Calculations on a surface N atom (bonded to H and Si, and to Si of the adsorbate; 0.3 Å below the adsorbate-free surface's top heavy atom) beside reacted SiHMe3 (split into C3H9Si (on N) and H (on Si)) on amorphous Si3N4 with 4.3 NH2 and 4.3 NH per nm² (coverage 0.86 per nm²) with r2SCAN on r2SCAN+rVV10 geometries (remark: one small patch, and a learned potential made the glass; the surface is metastable, as it has a lower form; other products may be lower) yield a N Bader charge (ground state) of -2.00 e and a final-state Bader charge of N, including the core-hole charge of -1.59 e.

Calculations on an N atom (in a molecule with no bond to the surface; bonded to 3 C; accepting an H bond from O) of intact adsorbed NEt3 on amorphous SiO₂ surface with OH at an areal density of 4.1 nm⁻² (coverage 0.69 per nm²) with r2SCAN on r2SCAN+rVV10 geometries (remark: one small patch, and a learned potential made the glass; the surface is metastable, as it has a lower form; at best metastable, as a reacted form is lower) yield a N Bader charge (ground state) of -1.15 e, a final-state Bader charge of N, including the core-hole charge of -1.14 e and an increase in the adsorbate's Bader electron population with the core hole (an overestimate of the charge transfer) of 0.11.